crystal & functional & remark & log10 of the forward rate constant in s⁻¹ (200 °C) & log10 of the forward rate constant in s⁻¹ (300 °C) & log10 of the forward rate constant in s⁻¹ (400 °C) & log10 of the backward rate constant in s⁻¹ (300 °C, per site at unit coverages) \\
\hline
reaction Zr(N(CH3)2)2(Cp)* → Zr(N(CH3)2)(Cp)* + N(CH3)2* on Si-terminated ZrSi2(021) (axes c < a < b) & harmonic transition-state theory on RPBE//rev-vdW-DF2 & the barrier may be far too high, as the path may not begin at the reactant's lowest pose & 13.0 & 13.1 & 13.1 & 4.3 \\